First-principles data

thortveitite-type magnesium pyroarsenate [C2/m, #12] / a calculation of effective masses (r2SCAN on HSE06's structure, without spin-orbit coupling) / splitting between the top two valence bands at the VBM 0.39 eV
hafnium pyroarsenate [P2₁/c, #14] / a calculation of effective masses (r2SCAN on HSE06's structure, without spin-orbit coupling) / splitting between the top two valence bands at the VBM 0.07 eV
LiGaO2 [Cm] / r²SCAN / splitting between the top two valence bands at the VBM 0.79 eV / minimum VB1–VB2 splitting over states near the VBM 0.67 eV / energy separation between the VBM and the opposite-spin valence band edge 0.00 eV
SiAs2O7 [P63/m] / a calculation of effective masses (r2SCAN on HSE06's structure, without spin-orbit coupling) / splitting between the top two valence bands at the VBM 0.00 eV
SnP2O7 [P63/m] / a calculation of effective masses (r2SCAN on HSE06's structure, without spin-orbit coupling) / splitting between the top two valence bands at the VBM 0.00 eV
Li₂InPO₂N₂ [Pmn2₁, #31] / a calculation of effective masses (r2SCAN on HSE06's structure, without spin-orbit coupling) / splitting between the top two valence bands at the VBM 0.26 eV
Zn₃Se₂Cl₂ [P4̄m2, #115] / a calculation of effective masses (r2SCAN on HSE06's structure, without spin-orbit coupling) / splitting between the top two valence bands at the VBM 0.00 eV
Ge₂ON₂ [Cmc2₁, #36] / a calculation of effective masses (r2SCAN on HSE06's structure, without spin-orbit coupling) / splitting between the top two valence bands at the VBM 0.14 eV
lutetium stannate [Imma, #74] / a calculation of effective masses (r2SCAN on HSE06's structure, without spin-orbit coupling) / splitting between the top two valence bands at the VBM 0.36 eV
Zn₈Se₇S [F4̄3m, #216] / a calculation of effective masses (r2SCAN on HSE06's structure, without spin-orbit coupling) / splitting between the top two valence bands at the VBM 0.00 eV